DFT results

triclinic CaSb4Sr (space group P-1)
functional: PET-OMat-S (machine-learned potential)
remark: without LO-TO splitting
highest phonon wavenumber at q = 0 (without LO–TO splitting): 158 cm⁻¹

MoSi2-type AlAu2, biaxial ε∥ = +1%, (001) plane
functional: HSE06
remark: without LO-TO splitting
highest phonon wavenumber at q = 0 (without LO–TO splitting): 182 cm⁻¹

Ca2PbSb2 (space group Immm)
functional: HSE06
remark: without LO-TO splitting
highest phonon wavenumber at q = 0 (without LO–TO splitting): 187 cm⁻¹

orthorhombic AlAsIn4P4 (space group Imm2)
functional: PET-OMAD-S (machine-learned potential)
remark: without LO-TO splitting
highest phonon wavenumber at q = 0 (without LO–TO splitting): 387 cm⁻¹

orthorhombic AsNiSc2 (space group Amm2), biaxial ε∥ = -3%, (001) plane
functional: PET-OMat-S (machine-learned potential)
remark: without LO-TO splitting
highest phonon wavenumber at q = 0 (without LO–TO splitting): 283 cm⁻¹

orthorhombic Ca2MgRu2 (space group Immm)
functional: HSE06
remark: without LO-TO splitting
highest phonon wavenumber at q = 0 (without LO–TO splitting): 322 cm⁻¹

monoclinic CdCu2S2Se2Sn (space group C2)
functional: PET-OMAD-S (machine-learned potential)
remark: without LO-TO splitting
highest phonon wavenumber at q = 0 (without LO–TO splitting): 316 cm⁻¹

InSiP (space group R3m)
functional: PET-OMAD-S (machine-learned potential)
remark: without LO-TO splitting
highest phonon wavenumber at q = 0 (without LO–TO splitting): 454 cm⁻¹

Fe5Ni (space group P4/mmm), +3% uniaxial strain along [001]
functional: PBEsol
remark: not the ground state; without LO-TO splitting
highest phonon wavenumber at q = 0 (without LO–TO splitting): 311 cm⁻¹

rhombohedral CGe3 (space group R-3m)
functional: r²SCAN
remark: without LO-TO splitting
highest phonon wavenumber at q = 0 (without LO–TO splitting): 653 cm⁻¹

rhombohedral Al2AsIn2Sb3 (space group R3m)
functional: PBEsol+SOC
remark: without LO-TO splitting
highest phonon wavenumber at q = 0 (without LO–TO splitting): 345 cm⁻¹

TiNiGe (space group P-6m2)
functional: SevenNet-0 (machine-learned potential)
remark: without LO-TO splitting
highest phonon wavenumber at q = 0 (without LO–TO splitting): 241 cm⁻¹

TaRu4CN4 (space group P3m1)
functional: SevenNet-0 (machine-learned potential)
remark: without LO-TO splitting
highest phonon wavenumber at q = 0 (without LO–TO splitting): 720 cm⁻¹

YLu3O8 (space group Cm)
functional: r²SCAN
remark: without LO-TO splitting
highest phonon wavenumber at q = 0 (without LO–TO splitting): 916 cm⁻¹

C40 tantalum disilicide
functional: HSE06
remark: without LO-TO splitting
highest phonon wavenumber at q = 0 (without LO–TO splitting): 417 cm⁻¹

cubic MnSn (space group P213), constrained to the MnGe lattice
functional: r²SCAN
remark: without LO-TO splitting
highest phonon wavenumber at q = 0 (without LO–TO splitting): 342 cm⁻¹

tetragonal Bi2Na2O2SSe (space group P4mm), -1.5% [001] uniaxial strain
functional: r²SCAN
remark: without LO-TO splitting
highest phonon wavenumber at q = 0 (without LO–TO splitting): 448 cm⁻¹

cubic Fe2LiSi (space group Fm-3m)
functional: HSE06
remark: doubtful; without LO-TO splitting
highest phonon wavenumber at q = 0 (without LO–TO splitting): 440 cm⁻¹

rhombohedral ZnSnF6 (zinc hexafluorostannate) (space group R-3), biaxial ε∥ = +1.5%, (0001) plane
functional: r²SCAN
remark: without LO-TO splitting
highest phonon wavenumber at q = 0 (without LO–TO splitting): 619 cm⁻¹

monoclinic GeO4Ti (space group Cc), biaxial ε∥ = +1%, (100) plane
functional: HSE12
remark: without LO-TO splitting
highest phonon wavenumber at q = 0 (without LO–TO splitting): 1069 cm⁻¹

cubic NiTi2W (space group Fm-3m), +1% [001] uniaxial strain
functional: r²SCAN
remark: without LO-TO splitting
highest phonon wavenumber at q = 0 (without LO–TO splitting): 282 cm⁻¹

BaMgCu (space group P4/nmm)
functional: HISS
remark: without LO-TO splitting
highest phonon wavenumber at q = 0 (without LO–TO splitting): 231 cm⁻¹

BeCd2ZnTe4 (space group R3m), +3% biaxial strain in the (0001) plane, other dimensions held
functional: PBEsol
remark: without LO-TO splitting
highest phonon wavenumber at q = 0 (without LO–TO splitting): 448 cm⁻¹

monoclinic Hg3MgNiRh (space group C2/m), external pressure of 12 GPa
functional: MACE-MPA-0 (machine-learned potential)
remark: without LO-TO splitting
highest phonon wavenumber at q = 0 (without LO–TO splitting): 352 cm⁻¹